Simulation summary

HfZrO4(001) [P21] [ferroelectric hafnia (100)]/Zr3GeO8(001) [I-42m]
functional: r2SCAN+rVV10
interface separation energy: 3.38 J m-2
shortest film–substrate distance: 2.14 Å
dipole-induced potential shift at the interface: 0.11 eV